Computed values

formula, symmetry, functional, result
orthorhombic Ta2NbVS8, "Pmm2, No. 25", r2SCAN+D3(BJ), volume 19.2 Å³/atom
tetragonal BaMgSF2, "P4mm, No. 99", HSE06, calculated band gap 4.48 eV